First-principles data

Formula & Symmetry & Case & Method & Remark & Result \\
\hline
a-HfO$_2$ with OH coverage of 6.7 nm⁻² & - & surface O atom (bonded to 3 Hf; 3.9 Å below the adsorbate-free surface's top heavy atom) beside reacted GeCl4 (split into Cl3Ge (on O) and Cl (on Hf)), surface concentration Γ = 0.84 nm⁻² & r2SCAN on r2SCAN+rVV10 geometries & one small patch, and a learned potential made the glass; other products may be lower & Bader charge of O (ground state) -1.27 e; Bader charge of O (with the core hole, counting its charge) -0.78 e \\
OH-terminated m-ZrO$_2$($\bar{1}$11) (4.5 bridging OH nm⁻²) & - & O atom (bonded to C, and to Zr of the surface) of intact adsorbed EtCOOH, surface concentration Γ = 0.75 nm⁻² & r2SCAN on r2SCAN+rVV10 geometries & at best metastable, as a reacted form is lower; a bond of the surface opens & Bader charge of O (ground state) -1.27 e; Bader charge of O (with the core hole, counting its charge) -0.73 e; adsorbate's gain of Bader electrons with the core hole (which overstates the charge transfer) 0.15 \\
HfZrO$_4$ & Pc & H$_{i}$–La$_{Hf}$ center, polar orthorhombic phase, alternating Hf/Zr (001) layers, charge state 0 & DFT (r2SCAN) & - & Bader charge of O (one atom 1.2 Å from the defect's centre) -1.36 e; Bader charge of O (one atom 2.1 Å from the defect's centre) -1.35 e; Bader charge of O (one atom 2.3 Å from the defect's centre) -1.33 e; Bader charge of O (one atom 2.5 Å from the defect's centre) -1.30 e; Bader charge of Zr (one atom 2.7 Å from the defect's centre) 2.65 e; Bader charge of O (one atom 2.8 Å from the defect's centre) -1.31 e \\
hydroxyl-covered wurtzite-type ZnO(0001) bearing 5.6 bridge-bonded OH groups per square nanometer & - & O atom (in HO2; bonded to O, and to 2 Zn of the surface) of the adsorbed product of the step OH* + H2O2 → OOH* + H2O, surface concentration Γ = 0.92 nm⁻² & r2SCAN on r2SCAN+rVV10 geometries & the slab has an unscreened polarization field; the product may have lower forms; less sure, as electrons probably drifted into a level that the hole pulls down & Bader charge of O (with the core hole, counting its charge) -0.35 e; adsorbate's gain of Bader electrons with the core hole (which overstates the charge transfer) 0.44 \\
(001)-oriented monoclinic HfO$_2$ between (001)-oriented TaN electrodes & - & O atom (bonded to 1 Al at 1.81 Å and 2 Hf at 1.96 to 2.12 Å; bonded to the added Al; 2.0 Å into the monoclinic HfO2(001) from the electrode's outer plane) at Al on Ta's site (0.3 Å outside the electrode's outer plane) in a stack & DFT (r2SCAN) & one small model of the interface; the stack has a lower, rebuilt form; includes a wider rearrangement of the stack & Bader charge of O (ground state) -1.50 e; gain of electrons on the atom with a core hole (in the bands within about 1 eV of the Fermi level) 0.01 \\
B1 MgO & - & Ga$_{Mg}$–B$_{Mg}$ center, defect charge of +2 & DFT (r2SCAN) & - & Bader charge of O (mean over 2 atoms 3.7 Å from the defect's centre) -1.60 e; Bader charge of Mg (one atom 4.2 Å from the defect's centre) 1.67 e; Bader charge of O (one atom 4.4 Å from the defect's centre) -1.67 e \\
OH-terminated GaN(0001) with H$_2$O replacing OH on one in four of the top Ga atoms & - & surface O atom (bonded to 2 H and Ga; donating 2 H bonds to O; level with the adsorbate-free surface's top heavy atom) beside reacted hexafluoroacetylacetone (enol) (split into C5HF6O2 (with no bond to the surface) and H (on O)), surface concentration Γ = 0.95 nm⁻² & r2SCAN on r2SCAN+rVV10 geometries & the slab has an unscreened polarization field; the surface is metastable, as it has a lower form; other products may be lower & Bader charge of O (ground state) -1.36 e; Bader charge of O (with the core hole, counting its charge) -0.83 e \\
clean β-Ga$_2$O$_3$(010) surface & - & surface O atom (bonded to 3 Ga, and to Al of the adsorbate; 0.1 Å above the adsorbate-free surface's top heavy atom) beside reacted AlMe2(OiPr) (split into C4H10AlO (on Ga and O) and CH3 (on Ga)), surface concentration Γ = 0.73 nm⁻² & r2SCAN on r2SCAN+rVV10 geometries & the surface is metastable, as it has a lower form; other products may be lower & Bader charge of O (ground state) -1.36 e; Bader charge of O (with the core hole, counting its charge) -0.83 e \\
alpha-SnO & P4/nmm & N on O's site next to a vacancy of O, charge -1 & DFT (r2SCAN) & - & Bader charge of O (mean over 2 atoms 4.1 Å from the defect's centre) -1.31 e; Bader charge of O (mean over 2 atoms 4.8 Å from the defect's centre) -1.32 e; Bader charge of O (mean over 2 atoms 4.9 Å from the defect's centre) -1.32 e \\